Simulation summary

We ran r²SCAN on monoclinic Y2Cr4Al3C3 (C2/c) and found that its NN Cr–C separation is 1.99 angstrom, its NN Y–C separation is 2.40 angstrom and its first-neighbor distance r(Al–Al) is 2.68 angstrom.
We ran r2SCAN+rVV10 on rhombohedral Cs3LiTh3Te8 (R-3m) and found that its NN Th–Te separation is 3.11 angstrom, its NN Li–Te separation is 3.18 angstrom and its NN Cs–Te separation is 3.76 angstrom.
We ran r2SCAN+rVV10 on monoclinic AgIrBr6 (C2/m) and found that its NN Ir–Br separation is 2.46 angstrom and its NN Ag–Br separation is 2.57 angstrom.
We ran r2SCAN+U+rVV10 on trigonal WMo2Cl12 (P-31m) and found that its NN W–Cl separation is 2.30 angstrom and its NN Mo–Cl separation is 2.47 angstrom.
When monoclinic Li2Mn2N3 (C2/m) is calculated with r²SCAN, the NN Mn–N separation is 1.78 angstrom and the NN Li–N separation is 2.15 angstrom.
When rhombohedral K3In3SnBr8 (R-3m) is calculated with r2SCAN+rVV10, the NN Sn–Br separation is 3.00 angstrom, the NN K–Br separation is 3.24 angstrom and the NN In–Br separation is 3.30 angstrom.
When orthorhombic KAuSe (Cmcm) is calculated with r2SCAN+rVV10, the NN Au–Se separation is 2.44 angstrom and the NN K–Se separation is 3.28 angstrom.
We ran r2SCAN+rVV10 on triclinic TlCuI2Br6 (P-1) and found that its NN Cu–Br separation is 2.40 angstrom, its NN I–Br separation is 2.70 angstrom and its NN Tl–Br separation is 2.89 angstrom.
When tetragonal La2PdO5 (I4/m) is calculated with r²SCAN, the NN Pd–O separation is 1.94 angstrom and the NN La–O separation is 2.41 angstrom.
When orthorhombic LaRhGe2 (Immm) is calculated with r²SCAN, the NN Rh–Ge separation is 2.49 angstrom, the first-neighbor distance r(Ge–Ge) is 2.51 angstrom, the NN La–Ge separation is 3.05 angstrom and the NN La–Rh separation is 3.23 angstrom.
We ran r2SCAN+U on tetragonal Sr2FeZrO6 (P4/mmm) and found that its NN Fe–O separation is 1.84 angstrom, its NN Zr–O separation is 2.03 angstrom and its NN Sr–O separation is 2.72 angstrom.
We ran r²SCAN on orthorhombic Sr6InGe2 (Immm) and found that its first-neighbor distance r(Ge–Ge) is 2.62 angstrom, its NN Sr–Ge separation is 3.18 angstrom and its NN Sr–In separation is 3.53 angstrom.
We ran r2SCAN+rVV10 on rhombohedral K2PbGeBr6 (R3) and found that its NN Ge–Br separation is 2.79 angstrom, its NN Pb–Br separation is 2.98 angstrom and its NN K–Br separation is 3.24 angstrom.
We ran r2SCAN+U on monoclinic Tl2Co3RuF12 (C2/m) and found that its NN Ru–F separation is 1.92 angstrom, its NN Co–F separation is 1.99 angstrom and its NN Tl–F separation is 2.70 angstrom.
When hexagonal Ti5Pt3O (P63/mcm) is calculated with r²SCAN, the NN Ti–O separation is 2.19 angstrom, the first-neighbor distance r(Ti–Ti) is 2.49 angstrom and the NN Ti–Pt separation is 2.67 angstrom.
When trigonal Rb3BiPu2O9 (P3m1) is calculated with r²SCAN, the NN Pu–O separation is 1.96 angstrom, the NN Bi–O separation is 2.20 angstrom and the NN Rb–O separation is 2.99 angstrom.
When TiV (P21/m) is calculated with r²SCAN, the NN Ti–V separation is 2.65 angstrom, the first-neighbor distance r(Ti–Ti) is 2.68 angstrom and the first-neighbor distance r(V–V) is 2.69 angstrom.
When rhombohedral BaRhZn2 (R-3m) is calculated with r²SCAN, the NN Rh–Zn separation is 2.55 angstrom and the NN Ba–Zn separation is 3.30 angstrom.
When EuGa2Sb2O7 (R32) is calculated with r²SCAN, the NN Ga–O separation is 1.80 angstrom, the NN Sb–O separation is 1.97 angstrom and the NN Eu–O separation is 2.55 angstrom.
We ran r²SCAN on monoclinic KRu2O8 (C2/m) and found that its NN Ru–O separation is 1.70 angstrom and its NN K–O separation is 2.76 angstrom.
When cubic MgNbNi4 (F-43m) is calculated with r²SCAN, the first-neighbor distance r(Ni–Ni) is 2.37 angstrom, the NN Mg–Ni separation is 2.78 angstrom and the NN Nb–Ni separation is 2.78 angstrom.
We ran r2SCAN+rVV10 on triclinic C20H14F2O3 (P-1) and found that its NN C–H separation is 1.08 angstrom, its NN C–O separation is 1.23 angstrom, its NN C–F separation is 1.35 angstrom and its first-neighbor distance r(C–C) is 1.38 angstrom.
When YScZr2N4 (Imma) is calculated with r²SCAN, the NN Zr–N separation is 2.26 angstrom, the NN Sc–N separation is 2.32 angstrom and the NN Y–N separation is 2.37 angstrom.
We ran r²SCAN on monoclinic W3MoAl (C2/m) and found that its NN W–Mo separation is 2.65 angstrom, its first-neighbor distance r(W–W) is 2.66 angstrom and its NN Mo–Al separation is 2.76 angstrom.
We ran r²SCAN on rhombohedral BiRhO3 (R3c) and found that its NN Rh–O separation is 2.05 angstrom and its NN Bi–O separation is 2.37 angstrom.
When orthorhombic Pr2Pt3Si5 (Ibam) is calculated with r²SCAN, the NN Pt–Si separation is 2.44 angstrom and the NN Pr–Si separation is 3.06 angstrom.
When orthorhombic AgIn5Ga2 (Cmcm) is calculated with r²SCAN, the first-neighbor distance r(Ga–Ga) is 2.72 angstrom, the NN Ag–Ga separation is 2.83 angstrom, the NN Ag–In separation is 2.87 angstrom and the NN In–Ga separation is 2.96 angstrom.
We ran r²SCAN on orthorhombic Pd6PtIn2 (Fmmm) and found that its first-neighbor distance r(Pd–Pd) is 2.69 angstrom, its NN Pd–In separation is 2.72 angstrom and its NN Pd–Pt separation is 2.80 angstrom.
When KBaUS4 (I4mm) is calculated with r2SCAN+rVV10, the NN U–S separation is 2.52 angstrom, the NN Ba–S separation is 3.07 angstrom and the NN K–S separation is 3.09 angstrom.
When monoclinic CaCuF6 (C2/m) is calculated with r²SCAN, the NN Cu–F separation is 1.74 angstrom and the NN Ca–F separation is 2.38 angstrom.
When tetragonal Rh2VGa (I4/mmm) is calculated with r²SCAN, the NN Rh–Ga separation is 2.63 angstrom and the NN Rh–V separation is 2.63 angstrom.
When monoclinic ordered K0.2Na0.8F (C2/m) is calculated with r²SCAN, the NN Na–F separation is 2.25 angstrom and the NN K–F separation is 2.51 angstrom.